Computed values

According to r2SCAN meta-GGA, rhombohedral Pb3Ta4O13 in #160 has a shear modulus G of 81 GPa and an elastic modulus of 200 GPa.
According to RPBE, a rhombohedral GaVO2(0001) slab in #166 (remark: relaxed again to a c axis 7% longer than its try's) has a ΔE_H (RPBE) of 0.34 eV, a RPBE adsorption energy of OH of -0.36 eV and a RPBE adsorption energy difference ΔE_H − ΔE_OH of 0.70 eV.
According to r2SCAN meta-GGA, MgO in Fm-3m has a D_calc of 3.63 g/cm3, an energy relative to competing phases of -1584 meV/atom and an E_coh of 5.26 eV per atom. In the lab, it shows a density of 3.6 g/cm³ (periclase, specific gravity) and a cohesive energy of 998 kJ/mol (heats of formation).
According to r2SCAN+rVV10, monoclinic CsTa2V4Sb6 in #12 has a formation energy per atom of -0.3 eV per atom.
At the r2SCAN meta-GGA level, orthorhombic MgCdO2 in #33 shows a net spin moment of 0.0 Bohr magnetons per atom.
At the r2SCAN meta-GGA level, a tetragonal Y2Cu8InSn(102) slab in #115 shows a surface formation energy of 1.3 J/m².
At the r2SCAN+rVV10 level, rhombohedral Cd3BeTe4 in #160 shows a net spin moment of 0.0 Bohr magnetons per atom.
At the r2SCAN meta-GGA level, trigonal Rh2Ir5Sn6Po2 in #164 shows a formation energy per atom of -0.3 eV per atom.
At the r2SCAN meta-GGA level, a tetragonal Mn5GaB2(001) slab in #140 shows a surface formation energy of 1.6 J/m².
According to r2SCAN+rVV10, the (111) surface of Cu4MgBeSi2Te8 in P-4 (remark: may be polar) has a surface formation energy of 0.6 J/m².
At the r2SCAN meta-GGA level, hexagonal Ta3TcS6 in #182 shows a shear modulus G of 91 GPa and an elastic modulus of 220 GPa.
At the r2SCAN meta-GGA level, the (111) surface of Ni7Pt in Fm-3m (remark: on the Ni side of (111), next to Ni) shows a r2SCAN activation energy for dissociation of adsorbed N2 of 1.97 eV, an Ea(N2(g) dissociative adsorption, r2SCAN) of 1.46 eV, a r2SCAN energy of N2 fragments coadsorbed on neighboring sites of 0.39 eV and a transition-state (TS) energy for N2 splitting at the r2SCAN level of 1.460 eV.
At the r2SCAN+rVV10 level, monoclinic RbV3O8 in #11 shows a Wulff-shape surface energy Σγ_hkl A_hkl/ΣA_hkl of 0.44 J/m², an area fraction of the dominant facet family in the Wulff shape of 32 %, an ECS flatness of 1.77, an elongation of the crystal's equilibrium form of 1.03, a Wulff shape sphericity Ψ of 0.88 and a formation energy of a 5 nm nanoparticle of -2.515 eV per atom.
According to r2SCAN+rVV10, the (100) surface of La5InSe4 in I4/m has a surface formation energy of 0.9 J/m².
At the r2SCAN meta-GGA level, MgPd3S4 in I4/mmm shows a D_calc of 6.01 g/cm3, an energy relative to competing phases of 188 meV/atom, an E_coh of 3.81 eV per atom and an electronic density of states at the Fermi level N(EF) of 0.42 per eV per atom.
According to the study of doping limits (r2SCAN, against HSE06's band edges), monoclinic NaAg2Mg2Ga3S8 in #3 has a p-type doping limit above the VBM of 0.80 eV, an E_CBM − E_pin for n-type doping of 1.15 eV and a lower of the two doping limits, each measured into the gap from its band edge of 0.80 eV.
At the r2SCAN+rVV10 level, monoclinic Bi23MoSbAs7Se24 in #8 (remark: the magnetic order is undecided) shows a largest atomic magnetic moment of 2.08 Bohr magnetons, a μ0M of 0.02 T and an energy gain of the FM state over the most stable alternative spin configuration of 0.0 meV per magnetic atom.
At the r2SCAN+rVV10 level, MgHg2ZnSe4 in I-4 shows a calculated energy gap of 0.8 eV.
According to r2SCAN meta-GGA, tetragonal Hf4Cu3Bi in #139 has a net spin moment of 0.0 Bohr magnetons per atom.
At the r2SCAN meta-GGA level, the (11-1) surface of FeSbO4 in P2/c shows an ionization potential (IP) of 7.1 eV.
At the RPBE level, the (110) surface of Ni3P in I-4 shows a ΔE_O (RPBE) of 1.00 eV, a ΔE_C (RPBE) of 2.94 eV and a difference in energy of adsorption (C minus O) at the GGA-RPBE level of 1.94 eV.
According to r2SCANh, monoclinic RbZn7Sc15HfO32 in #8 has a calculated energy gap of 4.9 eV.
At the r2SCAN+rVV10 level, monoclinic Se8S in #5 shows a D_calc of 4.59 g/cm3, an energy relative to competing phases of 12 meV/atom and an E_coh of 2.72 eV per atom.
At the r2SCAN meta-GGA level, tetragonal RbLiMn2As2 in #129 shows a calculated energy gap of 1.1 eV.